Crystal & Symmetry & Theory & Result \\
\hline
N5 Ti2 V3(201) surface & C2/m & DFT (r2SCAN) & surface energy σ 1.89 J/m² \\
C1 O2 Si2 & P1 & r2SCAN+rVV10 & ρ 2.47 g/cc; formation energy ΔEcp relative to the most competing phases 74 meV atom⁻¹; cohesive energy per atom 6.50 eV atom⁻¹ \\
Ca1 F8 Li2 Pa1 & I-4 & r2SCAN+rVV10 & ρ 4.88 g/cc; formation energy ΔEcp relative to the most competing phases -7 meV atom⁻¹; cohesive energy per atom 5.50 eV atom⁻¹ \\
Bi1 Co5 Ti1 & P63mc & DFT (r2SCAN) & maximum local magnetic moment 1.88 μ_B; saturation magnetization 0.85 T; abs(P(EF)) 52 % \\